First-principles data

Formula, System, Functional, Remark, "O K-edge XANES peak height (absolute cross section, peak 1 of 2) [Mb]", O K-edge XAS peak cross-section (peak 2 of 2) [Mb]
amorphous InGaZnO₄ quenched at 3 K/ps, "O atom (neighbours Ga at 1.88 Å (which has 4 O), Ga at 1.89 Å (3 O), Ga at 1.92 Å (4 O); 3.01 Å from the defect) at an O vacancy (charge 0; the missing O was bonded to 1 In and 2 Ga; nearest metals Ga at 1.7 Å, In at 1.9 Å, Ga at 2.4 Å, In at 3.3 Å and Ga at 3.4 Å), 1 eV broadening, energy scale calibrated to ZnO's measured peak", r2SCAN with half a core hole, not checked against measurements; a learned potential made the glass, 0.99, 1.26